Simulation summary

hexagonal GeSiC₂ [P6̄m2], +1% uniaxial deformation along [11̄00] | GFN1-xTB (tight binding) (remark: doubtful: it relaxed to a cell whose proportions differ from the given one's by over 8%) | energy relative to the unstrained cell 1.723 meV/atom | uniaxial stress, positive in tension 3.033 GPa